Simulation summary

PBE0 gives TlAgSiSe₄ (I-4, No. 82) an average volume per atom of 26.6 A^3/atom.

PET-MAD-S 1.6+D3(BJ) (machine-learned potential) gives ordered Mg₀.₂₅Hg₀.₇₅Se₀.₇₅Te₀.₂₅ (P3m1, No. 156) ((11-20) in-plane biaxial strain of +3%) an average volume per atom of 30.6 A^3/atom.